DFT results

FeCoB2 (iron cobalt boride) (P2_1/m) (+3.6% shear strain between [100] and [010]) was studied in MACE-MPA-0 (machine-learned potential), where its energy relative to the unstrained cell equals 6.905 meV/atom and its shear stress equals 7.909 GPa.
Within rev-vdW-DF2, MgPb3O4 (magnesium lead oxide) (I4mm) (+2.25% biaxial strain in the (001) plane) is found to have an energy relative to the unstrained cell of 6.873 meV/atom and a mean in-plane stress, positive in tension of 2.495 GPa.
Within SevenNet-l3i5 (machine-learned potential), rutile tin dioxide (-0.75% uniaxial strain along [100]) is found to have an energy relative to the unstrained cell of 0.242 meV/atom and a uniaxial stress, positive in tension of -0.817 GPa.
Within GFN1-xTB (tight binding), In3Ga2P5 (indium gallium phosphide) (R3m) (-4.5% biaxial strain in the (0001) plane, other dimensions held) is found to have an energy relative to the unstrained cell of 56.44 meV/atom and a mean in-plane stress, positive in tension of -9.077 GPa.
GaAlAsBi (I2_12_12_1) (-1% biaxial strain in the (001) plane) was studied in r²SCAN, where its energy relative to the unstrained cell equals 1.606 meV/atom and its mean in-plane stress, positive in tension equals -0.932 GPa.
InGaSe2 (indium gallium selenide) (I222) (+1.5% biaxial strain in the (001) plane) was studied in r²SCAN, where its energy relative to the unstrained cell equals 2.193 meV/atom and its mean in-plane stress, positive in tension equals 0.949 GPa.
Within SevenNet-0+D3(BJ) (machine-learned potential), Li2HgGeO4 (C222_1) (-1.5% uniaxial strain along [010]) is found to have an energy relative to the unstrained cell of 0.676 meV/atom and a uniaxial stress, positive in tension of -1.117 GPa.
CdZnW2O8 (P2) (+0.8% biaxial strain in the (100) plane) was studied in GGA-PBEsol, where its energy relative to the unstrained cell equals 0.848 meV/atom and its mean in-plane stress, positive in tension equals 1.617 GPa.
MgSiAs2O8 (Amm2) (+2% uniaxial strain along [010], other dimensions held) was studied in r²SCAN, where its energy relative to the unstrained cell equals 3.675 meV/atom and its uniaxial stress, positive in tension equals 5.677 GPa.
α-lithium aluminum oxide (+0.5% biaxial strain in the (11-20) plane) was studied in GGA-PBEsol, where its energy relative to the unstrained cell equals 0.430 meV/atom and its mean in-plane stress, positive in tension equals 1.681 GPa.
ScAlN2 (scandium aluminum nitride) (P3m1) (+0.75% uniaxial strain along [0001]) was studied in SevenNet-l3i5+D3(BJ) (machine-learned potential), where its energy relative to the unstrained cell equals 0.262 meV/atom and its uniaxial stress, positive in tension equals 0.931 GPa.
intermetallic IrAl3 (R-3m) (-2.4% uniaxial strain along [1-100], other dimensions held) was studied in PET-OMAD-S (machine-learned potential), where its energy relative to the unstrained cell equals 5.529 meV/atom and its uniaxial stress, positive in tension equals -4.945 GPa.
intermetallic Au7Cu (C2/m) (+3% biaxial strain in the (100) plane) was studied in MACE-MPA-0 (machine-learned potential), where its energy relative to the unstrained cell equals 10.88 meV/atom and its mean in-plane stress, positive in tension equals 3.054 GPa.
ZrHfO4 (zirconium hafnium oxide) (P-4m2) (+2% biaxial strain in the (001) plane) was studied in optB88-vdW, where its energy relative to the unstrained cell equals 15.43 meV/atom and its mean in-plane stress, positive in tension equals 10.80 GPa.
SnGe2O6 (C2) (+1.2% biaxial strain in the (001) plane) was studied in PET-OMat-S (machine-learned potential), where its energy relative to the unstrained cell equals 0.738 meV/atom and its mean in-plane stress, positive in tension equals 0.611 GPa.
Within WC, wurtzite LiF (P63mc) (+2% biaxial strain in the (11-20) plane, other dimensions held) is found to have an energy relative to the unstrained cell of 2.069 meV/atom and a mean in-plane stress, positive in tension of 2.076 GPa.